compound & symmetry & theory & heat of formation [eV/atom] \\
\hline
Sr2Cu2AsP & P-6m2 & DFT (r2SCAN) & -0.94 \\
Ir$_4$Ca$_2$Ge$_3$As & P-4m2 & DFT (r2SCAN) & -0.69 \\
Ga$_6$ZnPb$_5$S$_{15}$ & Ama2 & DFT (r2SCAN) & -0.80 \\
NpBi$_2$AgO$_8$ & P-1 & DFT (r2SCAN) & -1.53 \\
C$_5$H$_6$O$_4$ & P-1 & r2SCAN+rVV10 & -0.61 \\
Ta3Ru & P4/mmm & DFT (r2SCAN) & -0.31 \\
K$_2$PtC$_4$N$_4$ & Pccn & DFT (r2SCAN) & -0.27 \\
Cr$_2$MgO$_6$ & Amm2 & r2SCAN+U & -2.08 \\